First-principles data

* YCo2Cu (R3m): DFT-r2SCAN ε″ (interband, 0.5 eV) 45, ε″ (interband, 0.75 eV) 35, ε″ (interband, 1 eV) 34, ε″ (interband, 1.25 eV) 28, ε″ (interband, 1.5 eV) 27, ε″ (interband, 2 eV) 19
* MoP (P-6m2): DFT-r2SCAN ε″ (interband, 0.5 eV) 2.6, ε″ (interband, 0.75 eV) 5.0, ε″ (interband, 1 eV) 9.4, ε″ (interband, 1.25 eV) 8.5, ε″ (interband, 1.5 eV) 8.6, ε″ (interband, 2 eV) 19
* ScAl7 (Fm-3m): DFT-r2SCAN ε″ (interband, 3 eV) 16, ε″ (interband, 5 eV) 5.6
* BaLa(BO3)2 (R-3): DFT-r2SCAN ε″ (interband, 3 eV) 0.00, ε″ (interband, 5 eV) 0.04
* CuTaNbTe4 (Pm): DFT-r2SCAN ε″ (interband, 3 eV) 11, ε″ (interband, 5 eV) 11
* Sr2Ca3Ag2 (C2/m): DFT-r2SCAN ε″ (interband, 3 eV) 2.1, ε″ (interband, 5 eV) 2.1
* YRuRhGe2 (I-4m2): DFT-r2SCAN ε″ (interband, 3 eV) 9.8, ε″ (interband, 5 eV) 8.2
* Au2InAl (P2_1/m): DFT-r2SCAN ε″ (interband, 3 eV) 9.6, ε″ (interband, 5 eV) 3.8
* LaNi2Zn (Pmmn): DFT-r2SCAN ε″ (interband, 0.5 eV) 53, ε″ (interband, 0.75 eV) 48, ε″ (interband, 1 eV) 41, ε″ (interband, 1.25 eV) 38, ε″ (interband, 1.5 eV) 25, ε″ (interband, 2 eV) 20
* Sc6Ga5Al (Immm): DFT-r2SCAN ε″ (interband, 3 eV) 16, ε″ (interband, 5 eV) 8.1
* Nb5GaGe2 (I4/mcm): DFT-r2SCAN ε″ (interband, 0.5 eV) 77, ε″ (interband, 0.75 eV) 53, ε″ (interband, 1 eV) 38, ε″ (interband, 1.25 eV) 32, ε″ (interband, 1.5 eV) 25, ε″ (interband, 2 eV) 21
* WNi2Pt6 (C2/m): DFT-r2SCAN ε″ (interband, 3 eV) 17, ε″ (interband, 5 eV) 7.1
* MgPd4Bi (C2/m): DFT-r2SCAN ε″ (interband, 0.5 eV) 81, ε″ (interband, 0.75 eV) 42, ε″ (interband, 1 eV) 31, ε″ (interband, 1.25 eV) 23, ε″ (interband, 1.5 eV) 20, ε″ (interband, 2 eV) 15
* LaY2AlC (P4/mmm): DFT-r2SCAN ε″ (interband, 3 eV) 9.2, ε″ (interband, 5 eV) 5.9
* La8IrSe4S3 (R-3m): r²SCAN+rVV10 ε″ (interband, 3 eV) 5.8, ε″ (interband, 5 eV) 6.8
* Ca3Y2Mg4 (P-3m1): DFT-r2SCAN ε″ (interband, 0.5 eV) 72, ε″ (interband, 0.75 eV) 44, ε″ (interband, 1 eV) 32, ε″ (interband, 1.25 eV) 17, ε″ (interband, 1.5 eV) 11, ε″ (interband, 2 eV) 9.8